Calculated properties

Formula & Space group & Theory & DOS within ~0.2 eV of EF [states/eV per atom] & Average Fermi velocity [10⁵ m/s] \\
\hline
orthorhombic Ag2CuSn & Imm2, No. 44 & HSE06 & 0.193 & 11.54 \\